Task: estimate the PBEsol result for Ca2AuZn2Sb3 [P6_3/mmc] (at a pressure of 0.5 GPa).
Answer: density of electronic states g(E) within roughly 0.4 eV on either side of the Fermi level 0.128 states/eV per atom

Q: What does r2SCAN give for ZrW2 [P6_3/mmc]?
A: The density of electronic states g(E) within roughly 0.4 eV on either side of the Fermi level is 0.520 states/eV per atom, the GH is 88.59 GPa, the E_VRH is 234.5 GPa, the elastic constant C11 is 358.9 GPa, the elastic constant C12 is 156.1 GPa and the elastic constant C13 is 153.8 GPa.

Task: estimate the HSE06 result for NiAuCu2In8 [I4/mmm] (remark: doubtful).
Answer: density of electronic states g(E) within roughly 0.4 eV on either side of the Fermi level 0.326 states/eV per atom

Q: What does HSE06 give for ZrTi3Co2Ni2Ge4 [Pm]?
A: The density of electronic states g(E) within roughly 0.4 eV on either side of the Fermi level is 0.443 states/eV per atom.

Q: What does TASK give for AgWP2S6 [P2/c]?
A: The density of electronic states g(E) within roughly 0.4 eV on either side of the Fermi level is 0.131 states/eV per atom.

Q: What does BEEF-vdW give for La12PdAuIn4 [P-62m] ((0001) biaxial strain, ε = -0.75%)?
A: The density of electronic states g(E) within roughly 0.4 eV on either side of the Fermi level is 1.440 states/eV per atom, the energy relative to the unstrained structure is 0.187 meV atom⁻¹ and the average in-plane stress (tensile positive) is -0.264 GPa.

Q: What does PBEsol give for CrRhNi6 [P4/mmm]?
A: The density of electronic states g(E) within roughly 0.4 eV on either side of the Fermi level is 1.687 states/eV per atom and the max. atomic spin moment ms is 1.616 μ_B.

Task: estimate the r2SCAN result for Cu9Zn2 [C2/m].
Answer: density of electronic states g(E) within roughly 0.4 eV on either side of the Fermi level 0.280 states/eV per atom

Q: What does r2SCAN give for Ta7Ag6 [R-3m]?
A: The density of electronic states g(E) within roughly 0.4 eV on either side of the Fermi level is 0.767 states/eV per atom.

Task: estimate the PBEsol result for Ti5Ge3O [P6_3/mcm].
Answer: density of electronic states g(E) within roughly 0.4 eV on either side of the Fermi level 0.567 states/eV per atom

Q: What does mBEEF give for FeAu3C6N6 [P-31m]?
A: The density of electronic states g(E) within roughly 0.4 eV on either side of the Fermi level is 0.437 states/eV per atom and the max. atomic spin moment ms is 0.013 μ_B.

Q: What does LDA give for Hg3Bi3Te5Se [Cm]?
A: The density of electronic states g(E) within roughly 0.4 eV on either side of the Fermi level is 0.344 states/eV per atom.

Q: What does PBEsol give for Y4IrTe3 [Cmmm] (Imma order) (remark: doubtful: a label or description may not fit the structure that was computed)?
A: The density of electronic states g(E) within roughly 0.4 eV on either side of the Fermi level is 0.613 states/eV per atom and the energy relative to the ordered Cmmm structure is 0.001 meV atom⁻¹.

Task: estimate the PBEsol result for Ba4Sr6PdPt [Pmmm].
Answer: density of electronic states g(E) within roughly 0.4 eV on either side of the Fermi level 1.024 states/eV per atom

Q: What does PBEsol give for Sc3UCo6Ge2 [P3m1] ((0001) biaxial strain, ε = +1%)?
A: The density of electronic states g(E) within roughly 0.4 eV on either side of the Fermi level is 1.085 states/eV per atom, the energy relative to the unstrained structure is 2.430 meV atom⁻¹ and the average in-plane stress (tensile positive) is 2.730 GPa.

Q: What does PBEsol give for HfMn2Ni9 [I4/mmm] (I4/mmm configuration, 56% heteroatomic pairs)?
A: The density of electronic states g(E) within roughly 0.4 eV on either side of the Fermi level is 0.976 states/eV per atom, the spin polarisation in the vicinity of the Fermi level is 15.66 %, the max. atomic spin moment ms is 3.153 μ_B and the energy relative to the ordered P4/mmm structure is 4.672 meV atom⁻¹.

Q: What does PBEsol give for TaNb11 [Immm] (+1% biaxial (010) strain at constant perpendicular cell length)?
A: The density of electronic states g(E) within roughly 0.4 eV on either side of the Fermi level is 1.441 states/eV per atom, the energy relative to the unstrained structure is 3.668 meV atom⁻¹ and the average in-plane stress (tensile positive) is 3.802 GPa.

Task: estimate the HLE17 result for Ba4IrSe6 [R-3c].
Answer: density of electronic states g(E) within roughly 0.4 eV on either side of the Fermi level 0.805 states/eV per atom

Q: What does PBEsol give for Ti2PtAl3 [P6_3/mmc]?
A: The density of electronic states g(E) within roughly 0.4 eV on either side of the Fermi level is 0.966 states/eV per atom, the spin polarisation in the vicinity of the Fermi level is -1.21 % and the max. atomic spin moment ms is 0.087 μ_B.

Q: What does vdW-DF2 give for Si3GeSn2 [P3m1]?
A: The density of electronic states g(E) within roughly 0.4 eV on either side of the Fermi level is 0.163 states/eV per atom.

Q: What does PBEsol give for In5AsAlP7 [R3m] (-3% biaxial strain in the (0001) plane)?
A: The density of electronic states g(E) within roughly 0.4 eV on either side of the Fermi level is 0.181 states/eV per atom, the energy relative to the unstrained structure is 21.82 meV atom⁻¹ and the average in-plane stress (tensile positive) is -4.841 GPa.

Task: estimate the rVV10+SOC result for ZrMn2Zn3 [P4/mmm].
Answer: density of electronic states g(E) within roughly 0.4 eV on either side of the Fermi level 0.702 states/eV per atom, max. atomic spin moment ms 3.342 μ_B and maximum on-site orbital magnetic moment (absolute value) 0.010 μ_B

Q: What does r2SCAN give for NbMn3Ga2C2 [P3m1] (no spin)?
A: The density of electronic states g(E) within roughly 0.4 eV on either side of the Fermi level is 0.918 states/eV per atom.

Q: What does r²SCAN+rVV10 give for VCrC [P-31m]?
A: The density of electronic states g(E) within roughly 0.4 eV on either side of the Fermi level is 0.681 states/eV per atom.